DFT results

calcium lead sulfide CaPbS2 [R-3m, rhombohedral], (11-20) slab, 4.1 Å thick layer / DFT (PBEsol) / ionization potential: 5.03 eV
ordered In0.5Ga0.5P0.5As0.5 [R3m, rhombohedral], (11-20) slab, 6.2 Å thick layer / DFT (PBE) / ionization potential: 5.12 eV